When Ti_Si in 4H-SiC (space group P63mc) (4H polytype, charge -1, spin 1/2, on the quasi-cubic site of Si, about C1 symmetry, nucleus: Si with 4 C at 1.83 to 1.90 Å, 3.15 Å from the atom with the most spin) is calculated with DD-PBE0 on HSE06 geometries (remark: not fully relaxed; sensitive to the k-mesh), the N↑ − N↓ in the atom's Voronoi cell is 0.010 electrons.